{"formula": "hexagonal La2O3", "sg": "P-3m1", "case": "Al on La's site next to Sr on La's site, charge 0, spin 1/2, about C1 symmetry, nucleus: La with 7 O at 2.35 to 2.76 Å, 2.75 Å from the atom with the most spin", "xc": "r2SCAN on HSE06 geometries", "remark": "a lower, rearranged state exists; the isotropic part lacks core polarization", "isotropic part of the ¹³⁹La hyperfine tensor [MHz]": -20.9, "anisotropic HF constant b of ¹³⁹La (defined by A∥ = a + 2b) [MHz]": 0.57}